Computed values

RPBE//rev-vdW-DF2 run on elementary step CH3CH(CH3)OH* → CH3CH(CH3)O* + H* on I-covered Mo(110) with 5.3 preadsorbed I atoms per nm², slab cell with a surface area of 1.12 nm² finished: energy of the transition state less that on the clean surface, both relative to the gas = 0.80 eV
r2SCAN+rVV10//rev-vdW-DF2 run on reaction H2* → 2 H* on Si-terminated IrSi(011) (axes b < a < c) precovered with 15.3 Si per nm², slab cell with a surface area of 1.57 nm² (remark: the same calculation in rev-vdW-DF2 missed its lab check on clean surfaces' barriers; the layer is metastable; the clean surface was searched harder than the layer; the clean surface's value is doubtful) finished: energy of the transition state less that on the clean surface, both relative to the gas = 0.20 eV
r2SCAN+rVV10//rev-vdW-DF2 run on reaction SiH3Cl* → SiH3* + Cl* on Si-terminated CoSi2(111) precovered with 0.7 iPr-dad per nm², 1.49 nm² cell, iPr-dad: 1,4-diisopropyl-1,4-diazabutadiene (remark: the same calculation in rev-vdW-DF2 missed its lab check on clean surfaces' barriers; the clean surface's cell may differ in width; it binds differently on the clean surface) finished: energy of the transition state less that on the clean surface, both relative to the gas = -0.01 eV
rev-vdW-DF2 run on reaction TaI* → Ta* + I* on Al-terminated Al3Ta(110) precovered with 17.2 Al per nm², slab cell with a surface area of 1.4 nm² (remark: this method missed its lab check on clean surfaces' barriers; the barrier may be far too high, as the path may not begin at the reactant's lowest pose; the surface itself rearranges; only an estimate, as no saddle converged; the top lies below the separated reactants or products) finished: energy of the transition state less that on the clean surface, both relative to the gas = -0.23 eV
optB88-vdW//rev-vdW-DF2 run on Ni(iPr-amd)2* → Ni(CH3CH(CH2)NC(CH3)NCH(CH3)CH3)(iPr-amd)* + H* on Al/Ni-terminated NiAl(110) precovered with 2.4 CH3 per 100 Å², 1.64 nm² cell, iPr-amd: N,N'-diisopropylacetamidinate (remark: the same calculation in rev-vdW-DF2 missed its lab check on clean surfaces' barriers; the clean surface was searched harder than the layer; DFT didn't follow the whole path; it binds differently on the clean surface) finished: energy of the transition state less that on the clean surface, both relative to the gas = -0.34 eV
rev-vdW-DF2 run on elementary step AlH(CH3)2* → Al(CH3)2* + H* on Al3Sc(111) (Al/Sc termination, Cl precoverage 8.6 nm⁻²), slab cell with a surface area of 1.16 nm² (remark: this method missed its lab check on clean surfaces' barriers; the saddle has no imaginary mode on a rigid slab; the layer rearranges into a higher form than its reference, and a lower one may exist; it binds differently on the clean surface) finished: energy of the transition state less that on the clean surface, both relative to the gas = 0.39 eV
rev-vdW-DF2 run on the reaction Pt(CH2CHCH2)2* → Pt(CH2CHCH2)* + CH2CHCH2* on Si-terminated PtSi(011) (axes b < a < c) precovered with 17.7 Pt per nm², 1.58 nm² cell (remark: this method missed its lab check on clean surfaces' barriers; the surface itself rearranges; it binds differently on the clean surface) finished: energy of the transition state less that on the clean surface, both relative to the gas = 0.27 eV
r2SCAN+rVV10//rev-vdW-DF2 run on reaction Ru(EtCp)(dmpd)* + O* → Ru(cyclo[C(CH2CH3)CCHCHCH])(dmpd)* + OH* on Ru(10-15) precovered with 5.9 O per nm², 1.69 nm² cell, dmpd: 2,4-dimethylpentadienyl (remark: the same calculation in rev-vdW-DF2 missed its lab check on clean surfaces' barriers; the barrier may be far too high, as the path may not begin at the reactant's lowest pose; the layer rearranges into a higher form than its reference, and a lower one may exist; the search may have missed a lower arrangement of the layer; the clean surface was searched harder than the layer; the clean surface's cell may differ in width; it binds differently on the clean surface) finished: energy of the transition state less that on the clean surface, both relative to the gas = 2.16 eV